Simulation summary

| formula | symmetry | system | method | remark | surface energy σ [J m-2] |
|---|---|---|---|---|---|
| CoNi3 | P-6m2 | (11-20) surface, 4.9 Å film | HSEsol | doubtful: it includes the strain energy of another functional's geometry | 2.01 |
| CdF<sub>2</sub> (cadmium fluoride) | P4<sub>2</sub>/mnm, #136 | (110) slab, 18.1 Å thick film | WC | doubtful: it includes the strain energy of another functional's geometry | 0.41 |
| Ag<sub>2</sub>Cu<sub>3</sub> | P4/mmm, #123 | (110) slab, 7.9 Å thick film | MACE-MPA-0 (machine-learned potential) | - | 1.01 |
| Ni<sub>5</sub>Sc<sub>4</sub>Zr | P4/mmm, #123 | (110) slab, 8.8 Å thick film | HSE | doubtful: it includes the strain energy of another functional's geometry | 1.29 |
| CoP<sub>2</sub>U | P4/nmm, #129 | (100) slab, 5.5 Å thick film | DFT-LDA | doubtful: it includes the strain energy of another functional's geometry | 2.02 |
| Al<sub>5</sub>BaPd<sub>2</sub> | Immm, #71 | (100) slab, 10.4 Å thick film | MACE-MPA-0 (machine-learned potential) | - | 0.93 |
| Al<sub>2</sub>Ga<sub>2</sub>InP<sub>5</sub> | Cm, #8 | (010) slab, 3.9 Å thick film | r²SCAN | - | 0.72 |
| AgNbSe₃ | Cmcm | (100) slab, d_slab = 6.9 Å | r²SCAN+SOC | doubtful: it includes the strain energy of another functional's geometry | 0.63 |
| Hf<sub>2</sub>N<sub>2</sub>O | P2<sub>1</sub>/m, #11 | (010) slab, 5.1 Å thick film | r²SCAN+rVV10 | - | 2.41 |
| Cr<sub>2</sub>MoN<sub>4</sub>Nb | P3m1, #156 | (11-20) slab, 4.2 Å thick film | MACE-MPA-0 (machine-learned potential) | - | 1.96 |
| O<sub>4</sub>ScW | Cmmm, #65 | (010) slab, 6.9 Å thick film | r²SCAN | - | 0.75 |
| CaCl2 | P42/mnm | (101) surface, 13.9 Å film | mBEEF | doubtful: it includes the strain energy of another functional's geometry | 0.36 |
| GeSbV | P4/nmm, #129 | (100) slab, 3.6 Å thick film | r²SCAN+SOC | doubtful: it includes the strain energy of another functional's geometry | 0.97 |
| CSiZr<sub>2</sub> | Pmn2<sub>1</sub>, #31 | (100) slab, 6.4 Å thick film | TM | doubtful: it includes the strain energy of another functional's geometry | 1.96 |
| GeMgY | I4/mmm, #139 | (001) slab, 15.1 Å thick film | r²SCAN | - | 0.93 |
| O<sub>6</sub>PbRa<sub>2</sub>Te | Fm-3m, #225 | (110) slab, 9.2 Å thick film | PET-MAD-S 1.6 (machine-learned potential) | - | 0.84 |